L12 Fe<sub>3</sub>Ga, under uniaxial strain of -0.75% in the [111] direction
functional: LDA (VWN)
net magnetic moment: 1.67 μB per atom

Mn<sub>4</sub>FePtNi<sub>4</sub> (P4/m, no. 83)
functional: AM05
net magnetic moment: 2.05 μB per atom

ScIrCoGe (F-43m, no. 216)
functional: PBEsol
net magnetic moment: 0.25 μB per atom

NdOBiS<sub>2</sub> (P4/nmm, no. 129)
functional: MVS
net magnetic moment: 0.60 μB per atom

MnIrO<sub>4</sub> (Pmc2<sub>1</sub>, no. 26)
functional: r²SCAN+D3(BJ)
remark: doubtful
net magnetic moment: 0.34 μB per atom

UCu2P2O10 (C2/m), +2% biaxial strain in the (010) plane
functional: r2SCAN
net magnetic moment: 0.00 μB per atom

gamma′-Ni3Al (Pm-3m), +1.6% uniaxial strain along [111]
functional: AM05
remark: doubtful: the run may have ended in a false, metastable or unconverged electronic or spin state
net magnetic moment: 0.07 μB per atom
experimental value: unstrained Ni3Al (L12, Pm-3m): saturation moment per atom = 0.0575 μB

KFeO<sub>3</sub> (R-3, no. 148)
functional: LAK
net magnetic moment: 0.00 μB per atom